Simulation summary

orthorhombic intermetallic Sr$_2$Cu$_5$Zn$_4$ (space group Fmmm) was studied in r2SCAN meta-GGA, where its shear modulus of elasticity equals 28.0 GPa, its Young's modulus of elasticity equals 74.0 GPa, its lateral contraction ratio ν equals 0.32, its volumetric mass density equals 6.36 g/cm3, its hydrostatic bulk modulus equals 66.2 GPa and its universal anisotropy index A^U equals 0.87.
Within r2SCAN meta-GGA, monoclinic intermetallic SrCa$_3$Pt (space group Cm) is found to have a N(E$_F$) with SOC of 0.57 per eV per atom.